Simulation summary

## adsorbed palladium cluster of 3 atoms on single-layer MoSe2, unreacted with the surface
rev-vdW-DF2 results
remark: the same calculation in r2SCAN+rVV10 missed its lab check
energy of the heaped or upright form less the flat-lying form: 1.24 eV

## Re_3 on clean RuAl(110), unreacted with the surface
RPBE results
remark: the same calculation in r2SCAN+rVV10 missed its lab check
energy of the heaped or upright form less the flat-lying form: 1.06 eV

## a 5-atom Fe cluster on bare RuO2(110), unreacted with the surface
RPBE results
remark: the same calculation in r2SCAN+rVV10 missed its lab check; rests on an intact structure that is metastable against reacting with the surface; the slab's magnetism may be an artefact
energy of the heaped or upright form less the flat-lying form: -0.33 eV

## Bi cluster of 4 atoms on β-Si3N4(10-10) carrying 4.5 NH2/nm² and 4.5 NH/nm², unreacted with the surface
r2SCAN+rVV10 results
remark: this method missed its lab check
energy of the heaped or upright form less the flat-lying form: -1.21 eV

## 3-atom In nucleus on a Pt(111) substrate, unreacted with the surface
RPBE results
remark: the same calculation in r2SCAN+rVV10 missed its lab check
energy of the heaped or upright form less the flat-lying form: 1.29 eV

## Mn_4 on clean TiC(100), unreacted with the surface
RPBE results
remark: the same calculation in r2SCAN+rVV10 missed its lab check
energy of the heaped or upright form less the flat-lying form: 0.98 eV

## Sn_3 cluster on α-cristobalite SiO2(101) (2.4 OSiMe3/nm², 2.4 OH/nm²), unreacted with the surface
r2SCAN+rVV10 results
remark: this method missed its lab check; may include a change of the surface itself; an atom lies within the surface; the flat form isn't level
energy of the heaped or upright form less the flat-lying form: -0.07 eV

## 4-atom Pd cluster on CH3-covered Si(111) with full coverage of one CH3 on each top-layer Si atom, unreacted with the surface
PBEsol results
remark: the same calculation in r2SCAN+rVV10 missed its lab check; an atom lies within the surface; the lowest form lies wholly beneath the top layer; the two forms lie at unlike depths, so it's no preference of shape; the flat form isn't level
energy of the heaped or upright form less the flat-lying form: 7.88 eV

## Zn 4-mer on clean Ge(100) reconstructed p(2×2) with buckled dimers, unreacted with the surface
r2SCAN+rVV10 results
remark: this method missed its lab check; may include a change of the surface itself
energy of the heaped or upright form less the flat-lying form: 0.67 eV

## supported Nb_5 cluster on bare α-Al2O3(0001), unreacted with the surface
r2SCAN+rVV10 results
remark: this method missed its lab check; the flat form isn't level
energy of the heaped or upright form less the flat-lying form: 0.20 eV

## cluster of 4 Re atoms on the bare monoclinic HfO2(-111) surface, unreacted with the surface
HSE06+D3(BJ)//r2SCAN+rVV10 results
remark: the same calculation in r2SCAN+rVV10 missed its lab check; rests on an intact structure that is metastable against reacting with the surface
energy of the heaped or upright form less the flat-lying form: 0.82 eV

## a 5-atom Sb cluster on monolayer MoTe2, unreacted with the surface
PBEsol results
remark: the same calculation in r2SCAN+rVV10 missed its lab check
energy of the heaped or upright form less the flat-lying form: -0.94 eV

## Bi_3 on clean ZrN(100), unreacted with the surface
PBEsol results
remark: the same calculation in r2SCAN+rVV10 missed its lab check; the program warned about an electronic state
energy of the heaped or upright form less the flat-lying form: 1.12 eV

## 5-atom Zn nucleus on an Ag(111) substrate, unreacted with the surface
PBEsol results
remark: the same calculation in r2SCAN+rVV10 missed its lab check
energy of the heaped or upright form less the flat-lying form: 0.16 eV

## a 3-atom Nb cluster on Cu(100), unreacted with the surface
r2SCAN+rVV10 results
remark: this method missed its lab check
energy of the heaped or upright form less the flat-lying form: 2.03 eV

## 5-atom aluminum cluster supported on monolayer SnS2 in the 1T phase, unreacted with the surface
PBEsol results
remark: the same calculation in r2SCAN+rVV10 missed its lab check; a larger cell may hold a lower, longer shape; rests on an intact structure that is metastable against reacting with the surface
energy of the heaped or upright form less the flat-lying form: -0.18 eV

## 4-atom Pd nucleus on a Rh(111) substrate, unreacted with the surface
r2SCAN+rVV10 results
remark: this method missed its lab check; a larger cell may hold a lower, longer shape; the slab's magnetism may be an artefact
energy of the heaped or upright form less the flat-lying form: 1.40 eV

## 3-atom Nb cluster on a free-standing MoS2 monolayer with 1/16 of the top-layer S atoms removed, unreacted with the surface
rev-vdW-DF2 results
remark: the same calculation in r2SCAN+rVV10 missed its lab check; rests on an intact structure that is metastable against reacting with the surface; the flat form isn't level
energy of the heaped or upright form less the flat-lying form: 0.50 eV

## 5-atom rhenium cluster supported on monolayer PtSe2 in the 1T phase, unreacted with the surface
rev-vdW-DF2 results
remark: the same calculation in r2SCAN+rVV10 missed its lab check; rests on an intact structure that is metastable against reacting with the surface; the flat form isn't level
energy of the heaped or upright form less the flat-lying form: -1.73 eV

## a 5-atom Pd cluster on Al(111), unreacted with the surface
r2SCAN+rVV10 results
remark: this method missed its lab check; a larger cell may hold a lower, longer shape; rests on an intact structure that is metastable against reacting with the surface
energy of the heaped or upright form less the flat-lying form: 1.41 eV

## Fe_3 on TiN(111):F, with F in all sites of the next N layer, unreacted with the surface
RPBE results
remark: the same calculation in r2SCAN+rVV10 missed its lab check; rests on an intact structure that is metastable against reacting with the surface; an idealized termination
energy of the heaped or upright form less the flat-lying form: -0.16 eV

## a 4-atom W cluster on bare hexagonal La2O3(0001), unreacted with the surface
HSE06+D3(BJ)//r2SCAN+rVV10 results
remark: the same calculation in r2SCAN+rVV10 missed its lab check
energy of the heaped or upright form less the flat-lying form: 0.84 eV

## Zn_6 on clean NiAl(110), unreacted with the surface
r2SCAN+rVV10 results
remark: this method missed its lab check; a larger cell may hold a lower, longer shape
energy of the heaped or upright form less the flat-lying form: -0.13 eV

## adsorbed rhenium cluster of 2 atoms on single-layer WS2, unreacted with the surface
rev-vdW-DF2 results
remark: the same calculation in r2SCAN+rVV10 missed its lab check; rests on an intact structure that is metastable against reacting with the surface
energy of the heaped or upright form less the flat-lying form: -0.63 eV